Crystal & Symmetry & Case & Method & Remark & Result \\
\hline
wurtzite AlN & P63mc & Pt on Al's site, charge -3, atom: N with 3 Al at 1.79 to 1.80 Å, 2.5 Å from the defect & PBEsol ΔSCF on r2SCAN geometries & such values missed their lab check & change in nitrogen 1s binding energy from its perfect-crystal value -2.66 eV \\
Mo(110) with one threefold-site O atom per two top-layer Mo atoms (2×1 periodicity) & - & N atom (bonded to 2 N, and to 2 Mo of the surface) of intact adsorbed benzotriazole, adsorption density 0.89 nm⁻² & r2SCAN ΔSCF on r2SCAN+rVV10 geometries & not checked against measurements & core-level N 1s binding-energy shift (relative to N bonded to 2 N in gaseous benzotriazole, after adding the adsorbate-free surface's work function) -1.04 eV; initial-state part of the N 1s shift (relative to N bonded to 2 N in gaseous benzotriazole, after adding the adsorbate-free surface's work function) 2.66 eV; final-state (screening) part of the N 1s shift (relative to N bonded to 2 N in gaseous benzotriazole, after adding the adsorbate-free surface's work function) -3.70 eV \\
4H-carborundum & - & H–N complex (H$_{\mathrm{i}}$–N$_{\mathrm{i}}$), 4H polytype, charge 0, on the C site with 4 Si at 1.88 to 1.90 Å, atom: N with 1 C at 1.41 Å and 2 Si at 1.69 to 1.70 Å, part of the defect & HSE06 ΔSCF on r2SCAN geometries & such values missed their lab check & ΔE$_B$(N 1s) relative to N_C (q = +1) -2.25 eV \\
sinoite (disilicon dinitride oxide) & - & vacancy–H complex (V$_{\mathrm{Si}}$–H$_{\mathrm{i}}$), charge -3, atom: N with 2 Si at 1.62 Å, 1.8 Å from the defect & r2SCAN ΔSCF & such values missed their lab check & change in nitrogen 1s binding energy from its perfect-crystal value -4.52 eV; initial-state contribution to the N 1s core-level shift relative to the perfect crystal -4.36 eV; final-state contribution to the N 1s core-level shift relative to the perfect crystal -0.16 eV \\
surface-hydroxylated (0001) α-Al$_2$O$_3$ (areal density of bridging OH = 15.3 nm⁻²) & - & N atom (in C9H17N2Zr; bonded to 2 C and Zr; one of 2 alike) of the adsorbed product of the step O-H* + ZrCp(NMe2)3 → O-Zr(C5H5)(NMe2)2* + HNMe2, adsorption density 0.73 nm⁻² & PBEsol ΔSCF on r2SCAN+rVV10 geometries & not checked against measurements; the product may have lower forms & N 1s core-level shift relative to N bonded to 2 C and Zr in gas-phase ZrCp(NMe2)3 -1.72 eV \\
Ru(0001), with a full layer of H in fcc hollows & - & N atom (in NH3; bonded to 3 H, and to Ru of the surface) of reacted NH2 (turned into NH3 (with H from the slab, on Ru)), coverage 0.99 per nm² & PBEsol ΔSCF on r2SCAN+rVV10 geometries & not checked against measurements; other products may be lower & N 1s chemical shift from nitrogen bonded to 3 H in the free NH$_3$ molecule, vacuum-referenced by adding the adsorbate-free surface's work function -0.58 eV \\
model of the nitrided SiO$_2$–4H-SiC(11-20) interface & - & N atom (bonded to 3 Si at 1.76 to 1.78 Å; 1.8 Å from the defect's centre; 0.9 Å into the 4H-SiC from the interface) at a Si dangling bond (backed by two C and one N) (charge 0; spin moment 1 μB; 0.7 Å into the 4H-SiC from the interface) in a stack & HSE06 ΔSCF & atoms' shifts narrowly missed their lab check; one small model of the interface; the mean of any spin-split line & N 1s chemical shift relative to the same atom in the absence of the defect -0.02 eV \\
diamond cubic elemental silicon & Fd-3m, No. 227 & Al–N complex (AlSi–NSi), charge 0, atom: N with 3 Si at 1.97 Å and 1 Al at 2.12 Å, part of the defect & r2SCAN ΔSCF & such values missed their lab check; one k-point can split like atoms by about 0.3 eV & ΔE$_B$(N 1s) relative to N_Si (q = -1) 1.58 eV; N 1s BE shift due to initial-state effects, relative to the N-on-Si defect at q = -1 1.74 eV; final-state screening term in ΔE$_B$(N 1s) relative to N_Si(q = -1) -0.16 eV \\
Si$_3$N$_4$/Al$_{0.25}$Ga$_{0.75}$N structure with polar interfaces & - & N atom (bonded to 3 Si at 1.73 to 1.86 Å; 3.0 Å from the defect's centre; 3.9 Å into the amorphous Si3N4 from the interface at the N face (000-1) of Al0.25Ga0.75N) at an N vacancy (charge +3; 1.8 Å into the amorphous Si3N4 from the interface at the N face (000-1) of Al0.25Ga0.75N) in a stack & HSE06 ΔSCF & atoms' shifts narrowly missed their lab check; one small model of the interface; includes this model's interface dipole & N 1s core-level shift relative to the mean binding energy inside defect-free Al$_{0.25}$Ga$_{0.75}$N 1.58 eV \\
clean (110) surface of tungsten & - & N atom (in C5H15N2Si; bonded to 2 C and Si, and to W of the surface) of reacted SiMe2(NMe2)2 (split into C5H15N2Si (on W) and CH3 (on W)), adsorption density 0.88 nm⁻² & PBEsol ΔSCF on r2SCAN+rVV10 geometries & not checked against measurements; other products may be lower & work-function-corrected N 1s BE shift (adsorbate-free surface Φ added) relative to N bonded to 2 C and Si in gas-phase Me2Si(NMe2)2 0.24 eV \\
clean (111) surface of aluminum & - & N atom (in C2H6N; bonded to 2 C, and to Al of the surface) of the adsorbed product of the step SiMe3(NMe2) → SiMe3* + NMe2*, adsorption density 0.91 nm⁻² & RPBE ΔSCF on r2SCAN+rVV10 geometries & not checked against measurements; the product may have lower forms & N 1s core-electron binding energy shift (ΔCEBE) from N with 2 C and one Si as bonded neighbours in an isolated DMATMS molecule, adsorbate-free work function added -2.28 eV \\
Si$_3$N$_4$/GaN structure with polar interfaces & - & N atom (bonded to 3 Si at 1.66 to 1.78 Å; 2.6 Å from the defect's centre; 4.5 Å into the amorphous Si3N4 from the interface at the Ga face (0001) of GaN) at an N vacancy (charge +1; 5.5 Å into the amorphous Si3N4 from the interface at the Ga face (0001) of GaN) in a stack & r2SCAN ΔSCF on HSE06 geometries & atoms' shifts narrowly missed their lab check; one small model of the interface; includes this model's interface dipole & N 1s core-level shift relative to the mean binding energy inside defect-free GaN 0.09 eV \\
hydroxylated (-111) face of monoclinic-phase HfO$_2$ bearing 2.3 terminal and 2.3 bridging OH groups per square nanometer & - & N atom (in C6H15HfN2; bonded to 2 C and Hf, and to Hf of the surface; N-C 1.47 to 1.49 Å, N-Hf 2.16 Å, N-surface Hf 2.49 Å) of the adsorbed product of the step O-Hf(NEtMe)3* → O-Hf(NEtMe)(NMeCHMe)* + HNEtMe (earlier: Hf(NEtMe)4 binds at O-H and loses NEtMe as HNEtMe), adsorption density 0.76 nm⁻² & PBEsol ΔSCF on r2SCAN+rVV10 geometries & not checked against measurements; the product may have lower forms & N 1s core-electron binding energy (CEBE) relative to that of N with 2 C and one Hf as bonded neighbors in the free TEMAH molecule 0.45 eV \\
clean CoSi$_2$(111) surface with Si–Co–Si trilayer termination & - & N atom (bonded to 2 C and Si, and to Si of the surface; one of 2 alike) of intact adsorbed SiH2(NMe2)2, adsorption density 0.91 nm⁻² & PBEsol ΔSCF on r2SCAN+rVV10 geometries & not checked against measurements; partly dissociated, with a bond stretched by over 18% & core-level N 1s binding-energy shift (relative to N bonded to 2 C and Si in gaseous SiH2(NMe2)2, after adding the adsorbate-free surface's work function) -0.07 eV \\
beta-Si3N4 & P63/m & Se on N's site, charge +1, on the N site with 3 Si at 1.73 to 1.74 Å, atom: N with 4 Si at 1.81 to 2.13 Å, 4.4 Å from the defect & HSE06 ΔSCF on r2SCAN geometries & such values missed their lab check & ΔE$_B$(N 1s) relative to the same site in the perfect lattice 1.39 eV; N 1s BE shift referenced to the mean over N sites in the pristine host 1.49 eV \\
clean NiSi(010) slab (Miller indices referred to the Pnma cell with b shortest) & - & N atom (in C6H18N3Si; bonded to 2 C and Si; N-C 1.47 to 1.48 Å, N-Si 1.79 Å) of reacted SiH(NMe2)3 (split into C6H18N3Si (on Si) and H (on Ni)), adsorption density 0.89 nm⁻² & PBEsol ΔSCF on r2SCAN+rVV10 geometries & not checked against measurements; the thin slab distorts; the surface is metastable, as it has a lower form; other products may be lower & N 1s core-electron binding energy shift (ΔCEBE) from N attached to 2 C and one Si in gaseous (Me2N)3SiH, with the substrate's pre-adsorption work function φ added 0.31 eV \\
alpha-gallium mononitride & - & Al–vacancy complex (AlGa–VGa), charge -3, atom: N with 1 Al at 1.79 Å and 2 Ga at 1.85 Å, 1.8 Å from the defect & r2SCAN ΔSCF & such values missed their lab check & change in nitrogen 1s binding energy from its perfect-crystal value -2.73 eV; initial-state contribution to the N 1s core-level shift relative to the perfect crystal -2.93 eV; final-state contribution to the N 1s core-level shift relative to the perfect crystal 0.20 eV \\
clean RuAl(110) & - & N atom (bonded to 2 C and Zr; N-C 1.45 Å, N-Zr 2.12 Å) of intact adsorbed Zr(NMe2)4, adsorption density 1.00 nm⁻² & r2SCAN ΔSCF on r2SCAN+rVV10 geometries & not checked against measurements; the hole is probably overscreened in this small cell; a charge-transfer final state, so the main line may lie higher & N 1s binding energy shift relative to N bonded to 2 C and Zr in gas-phase Zr(NMe2)4, with the work function of the adsorbate-free surface added -0.39 eV; final-state (screening) part of the N 1s shift (relative to N bonded to 2 C and Zr in gaseous Zr(NMe2)4, after adding the adsorbate-free surface's work function) -1.62 eV \\
boron nitride (BN) & F-43m, No. 216 & B antisite on the N site (BN), charge -2, atom: N with 4 B at 1.52 to 1.60 Å, 2.6 Å from the defect & r2SCAN ΔSCF & such values missed their lab check & change in nitrogen 1s binding energy from its perfect-crystal value -1.63 eV; initial-state contribution to the N 1s core-level shift relative to the perfect crystal -1.60 eV; final-state contribution to the N 1s core-level shift relative to the perfect crystal -0.03 eV \\
SiO2 on the polar faces of GaN & - & N atom (bonded to 1 H at 1.01 Å and 3 Ga at 1.96 to 1.97 Å; bonded to the added H; 3.7 Å into the GaN from the interface at the Ga face (0001) of GaN) at interstitial H (charge +1; 4.7 Å into the GaN from the interface at the Ga face (0001) of GaN) in a stack & r2SCAN ΔSCF on HSE06 geometries & atoms' shifts narrowly missed their lab check; one small model of the interface & N 1s core-level shift relative to the mean binding energy inside defect-free GaN 1.20 eV \\
Ir(111)-(2×2) with 0.25 ML of O in fcc sites & - & N atom (bonded to 2 N, and to Ir of the surface) of intact adsorbed benzotriazole, adsorption density 0.98 nm⁻² & r2SCAN ΔSCF on r2SCAN+rVV10 geometries & not checked against measurements & core-level N 1s binding-energy shift (relative to N bonded to 2 N in gaseous benzotriazole, after adding the adsorbate-free surface's work function) 0.29 eV; initial-state part of the N 1s shift (relative to N bonded to 2 N in gaseous benzotriazole, after adding the adsorbate-free surface's work function) 3.03 eV; final-state (screening) part of the N 1s shift (relative to N bonded to 2 N in gaseous benzotriazole, after adding the adsorbate-free surface's work function) -2.74 eV \\
α-cristobalite SiO2(101) with 4.9 single silanols per nm² & - & N atom (in C6H17N2OZr; bonded to 2 C and Zr; one of 2 alike) of the adsorbed product of the step O-Zr(NEtMe)3* + H2O → O-Zr(NEtMe)2(OH)* + HNEtMe (earlier: Zr(NEtMe)4 binds at O-H and loses NEtMe as HNEtMe), coverage 0.61 per nm² & HSE06 ΔSCF on r2SCAN+rVV10 geometries & not checked against measurements; the product may have lower forms & N 1s CLS vs. N bonded to 2 C and Zr in gaseous tetrakis(ethylmethylamido)zirconium(IV) 0.08 eV \\
Al$_2$O$_3$/Al$_{0.25}$Ga$_{0.75}$N(0001) interface & - & N atom (bonded to 1 H at 1.02 Å, 1 Al at 1.91 Å and 2 Ga at 1.96 to 1.97 Å; 1.1 Å into the Al0.25Ga0.75N from the interface at the N face (000-1) of Al0.25Ga0.75N) in a stack & r2SCAN ΔSCF on HSE06 geometries & atoms' shifts narrowly missed their lab check; one small model of the interface; the glass has partly ordered & N 1s XPS peak shift toward higher binding energy from the average position inside the Al$_{0.25}$Ga$_{0.75}$N 0.89 eV \\
clean amorphous InGaZnO$_4$ & - & N atom (bonded to 2 C and Si, and to Ga of the surface; one of 2 alike) of intact adsorbed SiH(NMe2)3, adsorption density 0.86 nm⁻² & HSE06 ΔSCF on r2SCAN+rVV10 geometries & not checked against measurements; one small patch, and a learned potential made the glass; at best metastable, as a reacted form is lower; a bond of the surface opens & N 1s CLS (ref.: N bonded to 2 C and Si in SiH(NMe2)3 gas) 1.37 eV \\
hydroxylated (0001) slab of hexagonal La$_2$O$_3$ (OH coverage: 10.0 nm⁻²) & - & N atom (in C4H12HfN2; bonded to 2 C and Hf; one of 2 alike) of the adsorbed product of the step O-H* + O-Hf(NMe2)3* → (O)2Hf(NMe2)2* + HNMe2 (earlier: Hf(NMe2)4 binds at O-H and loses NMe2 as HNMe2), adsorption density 0.83 nm⁻² & r2SCAN ΔSCF on r2SCAN+rVV10 geometries & not checked against measurements; one of several forms of this termination; the surface is metastable, as it has a lower form; the product may have lower forms; a little less sure, as it converged slowly & ΔE$_B$(N 1s) vs. N bonded to 2 C and 1 Hf in Hf(NMe2)4(g) -2.00 eV; ΔBE_final-state(N 1s) vs. N bonded to 2 C and Hf in Hf(NMe2)4(g) -0.69 eV \\
pristine (-111) facet of m-ZrO$_2$ & - & N atom (bonded to H and 2 Si, and to Zr of the surface; donating an H bond to O) of intact adsorbed SiMe3(NHSiMe3), adsorption density 0.75 nm⁻² & PBEsol ΔSCF on r2SCAN+rVV10 geometries & not checked against measurements; at best metastable, as a reacted form is lower & core-level N 1s binding-energy shift (relative to N bonded to H and 2 Si in gaseous SiMe3(NHSiMe3)) 0.14 eV \\
TiN(111), with a full layer of O in the places of the next N, and H on one O in three & - & N atom (in C7H18NSi, which has no bond to the surface; bonded to H, 2 C and Si; donating an H bond to O) of reacted trimethyl(pyrrolidino)silane (turned into C7H18NSi (with H from the slab, with no bond to the surface)), coverage 1.08 per nm² & RPBE ΔSCF on r2SCAN+rVV10 geometries & not checked against measurements; an idealized termination; other products may be lower; the hole is probably overscreened in this small cell; a charge-transfer final state, so the main line may lie higher & core-level N 1s binding-energy shift (relative to N bonded to 2 C and Si in gaseous SiMe3(NC4H8), after adding the adsorbate-free surface's work function) 1.80 eV \\
clean (0001) surface of cobalt & - & N atom (in N2; bonded to N) of reacted N2O (split into N2 (on Co) and O (on Co)), adsorption density 1.19 nm⁻² & PBEsol ΔSCF on r2SCAN+rVV10 geometries & not checked against measurements; other products may be lower & core-level N 1s binding-energy shift (relative to N bonded to N and O in gaseous N2O, after adding the adsorbate-free surface's work function) -8.39 eV \\
SiO$_2$/Al$_{0.25}$Ga$_{0.75}$N structure with polar interfaces & - & N atom (bonded to 1 Al at 1.90 Å and 3 Ga at 1.95 to 1.96 Å; 5.9 Å into the Al0.25Ga0.75N from the interface at the N face (000-1) of Al0.25Ga0.75N) in a stack & r2SCAN ΔSCF on HSE06 geometries & atoms' shifts narrowly missed their lab check; one small model of the interface & N 1s XPS peak shift toward higher binding energy from the average position inside the Al$_{0.25}$Ga$_{0.75}$N 0.02 eV \\
bare C54-TiSi2(001) & - & N atom (bonded to 2 C and Hf; one of 2 alike) of intact adsorbed Hf(NMe2)4, coverage 0.64 per nm² & r2SCAN ΔSCF on r2SCAN+rVV10 geometries & not checked against measurements; the thin slab distorts; the surface is metastable, as it has a lower form & N 1s core-electron binding energy shift (ΔCEBE) from N attached to 2 C and one Hf in an isolated Hf(NMe2)4 molecule after adding the work function of the surface without adsorbate -0.96 eV; ΔBE_initial(N 1s) vs. N bonded to 2 C and Hf in Hf(NMe2)4(g), with Φ of the adsorbate-free surface added 0.77 eV; final-state (screening) part of the N 1s shift (relative to N bonded to 2 C and Hf in gaseous Hf(NMe2)4, after adding the adsorbate-free surface's work function) -1.73 eV \\
rutile germanium(IV) oxide & P4$_2$/mnm, No. 136 & N–vacancy complex (NO–VO), charge +1, atom: N with 3 Ge at 1.79 to 1.93 Å, part of the defect & PBEsol ΔSCF on r2SCAN geometries & such values missed their lab check & ΔE$_B$(N 1s) relative to N_O (q = -1) 1.44 eV \\